Computed values

According to ωB97M-V//r2SCAN+rVV10, the reaction AsH3 → AsH2* + H* (with the H going to the surface's N, opening one of the surface's Si-N bonds) on amorphous Si3N4 with surface densities of 4.3 NH2 and 4.3 NH per nm² (slab cell with a surface area of 1.16 nm²) (remark: not checked against measurements; its edge-sharing tetrahedra may be unusually reactive; one patch of a glass that a learned potential made; the slab has a lower form) has a reaction energy from the separated reactants to the adsorbed products of -0.10 eV.